spinel Ti2CuS4 by r2SCAN -> formation energy -1.36 eV/atom
Co9Ni5Y26Si13I25 in R3, #146 by r2SCAN -> shear modulus 13 GPa, Young's modulus 32 GPa